Computed values

Calculations on GaInLi2Cs4Cl12 (space group #139) with GGA-PBE (remark: doubtful: it includes the strain energy of another functional's geometry) yield an E_f of -1.61 eV/atom.